Calculated properties

the gas-phase reaction SiH3CH3 → SiH2CH3 + H was studied in a collision-limit estimate on r2SCAN-D4//PBE0-D3(BJ) with Lindemann falloff (remark: not checked against measurements), where its decadic logarithm of the maximum rate coefficient in s⁻¹ at 300 °C in 100 Pa of N₂ equals -16.4.